{"formula": "non-crystalline HfO2 with 6.7 surface OH groups per square nanometer", "case": "reaction C2H6ClOSi* + H* → C2H7ClOSi at a full inhibitor layer of dichlorodimethylsilane (bound by SiMe2Cl2 + H* → SiC2H6Cl* + HCl; 3.3 per nm²), 1.19 nm² surface unit cell", "xc": "transition-state theory on r2SCAN+rVV10", "remark": "this method missed its lab check on layers' densities and losses; one patch of a glass that a learned potential made; the loss may only thin the layer; the saddle may be that of another motion", "common logarithm of the net per-site reaction rate in s⁻¹ at 150 °C, competition from other reactions ignored": 1.8, "common logarithm of the net per-site reaction rate in s⁻¹ at 250 °C, competition from other reactions ignored": 5.2, "common logarithm of the net per-site reaction rate in s⁻¹ at 350 °C, competition from other reactions ignored": 7.2, "common logarithm of the net per-site reaction rate in s⁻¹ at 450 °C, competition from other reactions ignored": 8.3}
{"formula": "amorphous SiO2 with 4.1 OH per nm²", "case": "reaction [C7H5O2]* + Ru(tmm)(CO)3 → [C7H5O2]Ru(tmm)(CO)2* + CO (Ru(tmm)(CO)3 = tricarbonyl(trimethylenemethane)ruthenium) at a full inhibitor layer of benzoic acid (bound by PhCOOH + OH* → C7H5O2* + H2O; 3.4 per nm²), less one molecule per cell,, 1.45 nm² cell, gas at 10 Pa", "xc": "transition-state theory on ωB97M-V//r2SCAN+rVV10", "remark": "not checked against measurements; an unconfirmed saddle; one patch of a glass that a learned potential made; the slab has a lower form; with estimated vibrations", "common logarithm of the net per-site reaction rate in s⁻¹ at 150 °C, competition from other reactions ignored": -10.2, "common logarithm of the net per-site reaction rate in s⁻¹ at 250 °C, competition from other reactions ignored": -8.1, "common logarithm of the net per-site reaction rate in s⁻¹ at 350 °C, competition from other reactions ignored": -6.7}
{"formula": "bare (110) face of tungsten", "case": "reaction MoCl5 → MoCl4* + Cl* at a full inhibitor layer of benzoic acid (bound by PhCOOH → C7H5O2* + ½ H2; 2.0 per nm²), 1.48 nm² periodic slab, gas held at 10 Pa", "xc": "transition-state theory on optB88-vdW//r2SCAN+rVV10", "remark": "not checked against measurements; the inhibitors move aside, over an unknown barrier; the product can fall back, so it assumes a further step that takes 1 s; with estimated vibrations", "common logarithm of the net per-site reaction rate in s⁻¹ at 250 °C, competition from other reactions ignored": -1.3, "common logarithm of the net per-site reaction rate in s⁻¹ at 400 °C, competition from other reactions ignored": -3.5, "common logarithm of the net per-site reaction rate in s⁻¹ at 550 °C, competition from other reactions ignored": -5.3}
{"formula": "bare (0001) face of ruthenium", "case": "reaction [C5H14NSi]* + Ru(EtCp)2 → EtCp* + [C5H14NSi]Ru(EtCp)* (Ru(EtCp)2 = bis(ethylcyclopentadienyl)ruthenium) at a full inhibitor layer of (dimethylamino)trimethylsilane (bound by SiMe3(NMe2) → SiC5H14N* + ½ H2; 1.9 per nm²), 1.57 nm² periodic slab, gas held at 10 Pa", "xc": "transition-state theory on r2SCAN+rVV10", "remark": "not checked against measurements; from a constrained structure, not a true saddle; the final products' energy is unknown; with estimated vibrations", "common logarithm of the net per-site reaction rate in s⁻¹ at 150 °C, competition from other reactions ignored": -51.2, "common logarithm of the net per-site reaction rate in s⁻¹ at 250 °C, competition from other reactions ignored": -41.7, "common logarithm of the net per-site reaction rate in s⁻¹ at 350 °C, competition from other reactions ignored": -35.2}